DFT results

formula  symmetry  theory  mass density [g/cm^3]  average nearest-neighbor distance ⟨dNN⟩ [Å]  lattice parameter a [Å]  length of lattice vector c [Å]  ⟨d⟩ from the Pt site to its 4 NNs [Å]
BCaPPt2  I4mm, No. 107  DFT-r2SCAN  10.57  2.298  3.954  9.485  2.421